Computed values

r2SCAN+rVV10 gives PdAs<sub>2</sub>F<sub>12</sub> (No. 2) a mean on site force constant (Pd) of 207 N/m, a mean on site force constant (As) of 808 N/m and a mean on site force constant (F) of 193 N/m.
r2SCAN predicts that ScF<sub>3</sub> (No. 167) has a mean on site force constant (Sc) of 318 N/m and a mean on site force constant (F) of 114 N/m.
r2SCAN gives AgCaAs (No. 62) a mean on site force constant (Ca) of 75 N/m, a mean on site force constant (Ag) of 47 N/m and a mean on site force constant (As) of 97 N/m.
r2SCAN gives TaLa<sub>3</sub>O<sub>7</sub> (No. 2) a mean on site force constant (La) of 199 N/m, a mean on site force constant (Ta) of 425 N/m and a mean on site force constant (O) of 161 N/m.
r2SCAN+rVV10 predicts that Ba2LaAlTe5 (Cmc21) has a mean on site force constant (Ba) of 57 N/m, a mean on site force constant (La) of 101 N/m, a mean on site force constant (Al) of 114 N/m and a mean on site force constant (Te) of 75 N/m.
r2SCAN+rVV10 gives InCdAgS<sub>3</sub> (No. 8) a mean on site force constant (Ag) of 48 N/m, a mean on site force constant (Cd) of 97 N/m, a mean on site force constant (In) of 158 N/m and a mean on site force constant (S) of 131 N/m.
r2SCAN gives Ni<sub>2</sub>TlS<sub>2</sub> (No. 139) a mean on site force constant (Tl) of 19 N/m, a mean on site force constant (Ni) of 106 N/m and a mean on site force constant (S) of 108 N/m.
r2SCAN gives Zn<sub>2</sub>SiO<sub>5</sub> (No. 44) a mean on site force constant (Zn) of 185 N/m, a mean on site force constant (Si) of 760 N/m and a mean on site force constant (O) of 299 N/m.
r2SCAN predicts that Ag$_{2}$BeSe$_{4}$Si (I-4) has a mean on site force constant (Ag) of 47 N/m, a mean on site force constant (Be) of 105 N/m, a mean on site force constant (Si) of 232 N/m and a mean on site force constant (Se) of 142 N/m.
r2SCAN gives YGaTeO6 (P-31c) a mean on site force constant (Y) of 185 N/m, a mean on site force constant (Ga) of 293 N/m, a mean on site force constant (Te) of 782 N/m and a mean on site force constant (O) of 238 N/m.
r2SCAN predicts that VS (P63/mmc) has a mean on site force constant (V) of 136 N/m and a mean on site force constant (S) of 162 N/m.
r2SCAN gives Li<sub>4</sub>P<sub>2</sub>O<sub>7</sub> (No. 2) a mean on site force constant (Li) of 79 N/m, a mean on site force constant (P) of 1045 N/m and a mean on site force constant (O) of 364 N/m.